DFT-PBE run on NbTiCN (I-4m2) (remark: doubtful: it includes the strain energy of another functional's geometry) finished: ΔE_mix vs. P4/mmm NbTiN2 and P4/mmm NbTiC2 = -33.50 meV/atom